First-principles data

With DFT-r2SCAN, we obtain for the (0001) surface of Ca2AgO2Cl in R-3m a surface energy of 0.62 J/m2.
Calculations on SrTiF₆ (strontium titanium fluoride) in #225 with DFT-r2SCAN yield a ρ_calc of 2.63 g/cc, a decomposition energy (negative if stable) of 14 meV per atom and a cohesive energy Ec of 5.36 eV per atom.